First-principles data

Task: estimate the HSE06 on r2SCAN geometries result for zinc interstitial at the Ga-core 90-degree Shockley partial in gallium(III) arsenide (F-43m, No. 216) (Burgers vector 1/6⟨112⟩, line along ⟨110⟩, glide plane (111), core structure: glide set, with the double-period reconstruction, one defect per 16.0 Å of line) (remark: the same calculation in r2SCAN missed its lab check in Si).
Answer: binding energy to the dislocation (positive if they attract, charge 0) 1.38 eV

Task: estimate the r²SCAN result for Si-site V impurity at the 30-degree Shockley partial dislocation in elemental silicon (Fd-3m, No. 227) (Burgers vector 1/6⟨112⟩, line along ⟨110⟩, glide plane (111), core structure: glide set, with its core atoms paired along the line, one defect per 15.4 Å of line) (remark: this method missed its lab check; for the charge and state that HSE06 prefers).
Answer: binding energy to the dislocation (positive if they attract, charge -1) 0.47 eV and binding energy to the dislocation (positive if they attract, charge 0) 0.92 eV

Task: estimate the dielectric-dependent r2SCAN hybrid on r2SCAN geometries result for V dopant on the Si sublattice at the C core of the 90° Shockley partial on the basal plane in carborundum (P6₃mc, No. 186) (4H polytype, Burgers vector 1/3⟨1-100⟩, line along ⟨11-20⟩, glide plane (0001), core structure: glide set, with the double-period reconstruction, one defect per 12.3 Å of line) (remark: the same calculation in r2SCAN missed its lab check in Si).
Answer: binding energy to the dislocation (positive if they attract, charge 0) 0.90 eV

Task: estimate the RPBE on PBEsol geometries result for Ta_W at the 1/2⟨111⟩ edge dislocation in wolfram (Im-3m, No. 229) (1/2⟨111⟩(110) slip system, dislocation line along ⟨112⟩, one defect every 7.7 Å along the dislocation) (remark: the same calculation in r2SCAN missed its lab check).
Answer: binding energy to the dislocation (positive if they attract) 0.37 eV

Task: estimate the GGA-PBEsol result for P_Mo at the 1/2⟨111⟩ edge dislocation in molybdenum (Im-3m, No. 229) (1/2⟨111⟩(110) slip system, dislocation line along ⟨112⟩, one defect every 7.7 Å along the dislocation) (remark: the same calculation in r2SCAN missed its lab check in other metals).
Answer: binding energy to the dislocation (positive if they attract) 1.60 eV

Q: What does r²SCAN give for nickel on the gallium sublattice at a threading edge dislocation with b = 1/3⟨11-20⟩ in gallium(III) nitride (P6₃mc, No. 186) (Burgers vector 1/3⟨11-20⟩, line along [0001], glide plane (1-100), core structure: 5/7 ring, one defect per 10.4 Å of line) (remark: this method missed its lab check in Si)?
A: The binding energy to the dislocation (positive if they attract, Fermi level 1.14 eV above the valence band) is 1.99 eV and the binding energy to the dislocation (positive if they attract, Fermi level 1.99 eV above the valence band) is 1.40 eV.

Task: estimate the r²SCAN result for P on Ge's site at the perfect screw dislocation in Ge (Fd-3m) (Burgers vector 1/2⟨110⟩, line along ⟨110⟩, core structure: glide set, reconstructed with a double period, one defect per 16.1 Å of line) (remark: this method missed its lab check in Si; the clean core has a lower form, which was corrected for).
Answer: binding energy to the dislocation (positive if they attract, Fermi level 0.05 eV above the valence band) 0.19 eV and binding energy to the dislocation (positive if they attract, Fermi level 0.15 eV above the valence band) 0.19 eV